Calculated properties

Compound & Space group & Case & Theory & Remark & Dissolution energy from the elemental solute [eV] \\
\hline
SrIn$_{4}$ & I4/mmm, tetragonal & isolated Sn solute atom & r2SCAN & it replaces In; with a chemical potential of -0.09 eV for the replaced atom & 0.26 \\
L12 CoPt$_{3}$ & - & isolated Mn solute atom & r2SCAN & it replaces Co; with a chemical potential of -0.44 eV for the replaced atom & -1.87 \\
Ru4Al3B2 & P4/mmm & dilute Hf solute & r2SCAN & it replaces Al; with a chemical potential of -1.45 eV for the replaced atom & -1.70 \\
NbSiAs & P4/nmm & dilute Sb solute & r2SCAN & it replaces As; with a chemical potential of -0.63 eV for the replaced atom & 0.19 \\
stannite Cu$_{2}$ZnGeTe$_{4}$ & - & isolated Mn solute atom & r2SCAN+rVV10 & it replaces Zn; with a chemical potential of -1.07 eV for the replaced atom & -1.02 \\
In3Te4 & R-3m & dilute Cu solute & r2SCAN+rVV10 & it replaces In; with a chemical potential of -0.52 eV for the replaced atom & 0.58 \\
Mo$_{5}$Ge$_{3}$ & I4/mcm, tetragonal & isolated Ga solute atom & r2SCAN & it replaces Ge; with a chemical potential of -0.14 eV for the replaced atom & -0.59 \\
L10 MnIr & - & isolated Hf solute atom & r2SCAN & it replaces Mn; with a chemical potential of -0.91 eV for the replaced atom & -1.59 \\